According to r2SCAN, Hf substituting for Nb in A15 Nb3Si in Pm-3n (1 in 24) has a substitutional energy of 0.38 eV.

At the rVV10 level, P at the S position (3-fold site) in F$_2$LiMn$_3$S$_4$ in P$\bar{3}$m1 (site fraction 1/12) shows a substitutional energy of 1.55 eV.

According to PBEsol, Hf substituting for Sr (12-fold site) in Sr6ZnIn in C2/m (1 in 24) has a substitutional energy of 2.86 eV.

At the LDA level, S substituting for P in Ga4Al2N5P in Cm (1 in 6) (remark: doubtful: it includes the strain energy of another functional's geometry) shows a substitutional energy of -0.68 eV.

At the MACE-MPA-0 (machine-learned potential) level, Sn at the As position in AsCsZn in C2/m (site fraction 1/12) shows a substitutional energy of 1.08 eV.

According to PBEsol, Cl at the Te position in TeZr$_7$ in Fm$\bar{3}$m (site fraction 1/4) has a substitutional energy of 1.91 eV.

According to PBEsol, Ga substituting for Hg in AgCuHgGeTe4 in I-4 (1 in 5) (remark: doubtful) has a substitutional energy of -0.05 eV.

According to MACE-MPA-0 (machine-learned potential), Nb at the Si position (6-fold site) in benitoite-type BaO$_9$Si$_4$ (site fraction 1/8) has a substitutional energy of 0.54 eV.

According to PET-MAD-S 1.6 (machine-learned potential), In at the Sn position in SnV$_3$ in P4/mmm (site fraction 1/8) has a substitutional energy of 0.39 eV.

According to r2SCAN, Li substituting for Cu in YScAgCu in P4mm (1 in 8) has a substitutional energy of 0.77 eV.

At the PBEsol level, Hf at the Sc position in In$_4$Sc$_4$Y$_5$ in P$\bar{1}$ (site fraction 1/8) shows a substitutional energy of 0.44 eV.

At the WC level, Tl substituting for In (site 1 of 2) in Mg12AuIn3 in P4/mmm (1 in 6) (remark: doubtful: it includes the strain energy of another functional's geometry) shows a substitutional energy of 0.13 eV.

According to r2SCAN+SOC, Zn substituting for Pd in YPdAl5 in P4/mmm (1 in 4) has a substitutional energy of 2.69 eV.

According to r2SCAN+rVV10, Y at the Sr position in AuBiO$_6$Sr$_2$ in C2/m (site fraction 1/10) has a substitutional energy of -1.47 eV.

According to r2SCAN, Co at the Fe position in ferric oxide (Fe$_2$O$_3$) in R$\bar{3}$c (site fraction 1/16) (remark: doubtful: the cells may be in different spin or electronic states, so their differences needn't come from the stated change) has a substitutional energy of -3.47 eV.

According to LDA, S at the O position (next to 2 Al and 1 Ti) in tialite (aluminum titanate) (site fraction 1/30) (remark: doubtful: it includes the strain energy of another functional's geometry) has a substitutional energy of 5.41 eV.

At the PBEsol level, Hf at the Ti position (8-fold site) in Co$_5$Ti$_3$ in Cmmm (site fraction 1/12) shows a substitutional energy of 0.57 eV.

At the PBEsol level, La at the Sr position in Ir$_4$SrY in F$\bar{4}$3m (site fraction 1/4) shows a substitutional energy of -1.29 eV.

According to PBEsol+D3(BJ), I at the Br position (4-fold site) in Br$_2$ClRb in P$\bar{1}$ (site fraction 1/12) (remark: doubtful: it includes the strain energy of another functional's geometry) has a substitutional energy of -0.12 eV.

According to SevenNet-0 (machine-learned potential), Cd at the Mg position in Ag$_4$CaMg in F$\bar{4}$3m (site fraction 1/4) has a substitutional energy of -0.04 eV.

At the PET-OMat-S (machine-learned potential) level, Zn at the B position (site 2 of 2) in strontium tetraborate (SrB$_4$O$_7$) in Pmn2$_1$ (site fraction 1/16) shows a substitutional energy of 4.43 eV.

According to r2SCAN+SOC, Cl at the Se position in Ba$_2$SeTe in Pmmn (site fraction 1/8) (remark: doubtful: it includes the strain energy of another functional's geometry) has a substitutional energy of 0.20 eV.

At the PBEsol level, Sr substituting for K in KNaC2 in Pnma (1 in 8) shows a substitutional energy of 0.42 eV.

According to PBEsol, Cd at the Sn position in AuSnZr$_6$ in Pm$\bar{3}$ (site fraction 1/4) has a substitutional energy of 1.27 eV.

According to SOGGA, Pb substituting for Mo (site 2 of 4) in TaMo15 in Pm-3m (1 in 30) (remark: doubtful: it includes the strain energy of another functional's geometry) has a substitutional energy of 2.06 eV.

At the r2SCAN+D3(BJ) level, Te at the Se position in AgNbO$_7$Se$_2$ in Cmcm (site fraction 1/8) shows a substitutional energy of -0.83 eV.

According to mBEEF, Ge at the C position (next to 4 Ta and 2 W) in C$_6$Ta$_5$W in C2/m (site fraction 1/18) (remark: doubtful: it includes the strain energy of another functional's geometry) has a substitutional energy of 3.35 eV.

According to r2SCAN+D3(BJ)-ATM, Cd at the In position (next to 1 P and 3 Sb) in Al$_3$In$_2$P$_3$Sb$_2$ in R3m (site fraction 1/8) has a substitutional energy of 0.03 eV.

According to PBEsol, In at the Ga position in Ca$_5$Ga$_2$Pd in Fmmm (site fraction 1/8) has a substitutional energy of 0.23 eV.

At the HSE06+D3(BJ) level, Br at the Se position (site 2 of 2) in SSe$_2$TeW$_2$ in P3m1 (site fraction 1/8) (remark: doubtful: it includes the strain energy of another functional's geometry) shows a substitutional energy of 1.83 eV.

According to HSE06, Ga at the W position in tetragonal barium tungstate (site fraction 1/8) has a substitutional energy of 9.44 eV.

At the PET-OMat-S (machine-learned potential) level, P substituting for S in Ag2MnGeS4 in I-4 (1 in 16) shows a substitutional energy of 1.07 eV.